crystal	symmetry	case	theory	volume [Å³ per atom]
YAlF6	Fm-3m	+3% equibiaxial strain in (001)	BLYP	17.3
CaLuNO	Pmma	-	r²SCAN+D4	15.9